| compound | space group | method | remark | magnetization M [μB per atom] |
|---|---|---|---|---|
| Hf<sub>3</sub>GaC<sub>2</sub> | P6<sub>3</sub>/mmc, no. 194 | r2SCAN meta-GGA | - | 0.0 |
| Sc4AsS4 | I4/m | r²SCAN+rVV10 | - | 0.0 |
| Lu3Co34Ga33 | P4/m | r2SCAN meta-GGA | the magnetic order is undecided | 0.0 |
| SnGe3O8 | Cmmm | r2SCAN meta-GGA | - | 0.0 |
| HfMo<sub>7</sub>N<sub>12</sub> | Cm, no. 8 | r2SCAN meta-GGA | - | 0.0 |
| Zn<sub>2</sub>In<sub>2</sub>GaAs<sub>3</sub>Te<sub>2</sub> | P1, no. 1 | r²SCAN+rVV10 | - | 0.0 |
| MgPtGe | P-62m, no. 189 | DFT (PBEsol) | - | 0.0 |
| L12 Mn<sub>3</sub>Sb | - | r2SCAN meta-GGA | - | 0.8 |
| Os<sub>4</sub>AlSi<sub>3</sub> | Im-3m, no. 229 | r2SCAN meta-GGA | - | 0.0 |
| KTiAs<sub>2</sub> | P6<sub>3</sub>/mmc, no. 194 | r2SCAN meta-GGA | - | 0.0 |
| BaSe<sub>3</sub>S<sub>4</sub> | P-1, no. 2 | r²SCAN+rVV10 | - | 0.0 |
| AuVO<sub>3</sub> | Imma, no. 74 | r2SCAN meta-GGA | - | 0.0 |
| Ba<sub>2</sub>Ti<sub>3</sub>O<sub>8</sub> | C2/m, no. 12 | r2SCAN meta-GGA | - | 0.0 |
| BaIr2C | P4/mmm | r2SCAN meta-GGA | - | 0.0 |
| LaY<sub>7</sub>O<sub>12</sub> | C2/c, no. 15 | r2SCAN meta-GGA | - | 0.0 |
| K<sub>3</sub>Zn<sub>3</sub>As<sub>2</sub>P | Cmcm, no. 63 | r2SCAN meta-GGA | - | 0.0 |